- a Si dangling bond (backed by two Si and one O) with added H near the interface of La-doped HfO2/SiO2 on Si(001), 0.5 Å into the Si from interface 1, the upper (001) face of Si against SiO2: HISS (remark: one site in one model; shallow levels aren't counted; a lower structure may be missing) defect charge stable across the Si bandgap 0.00 e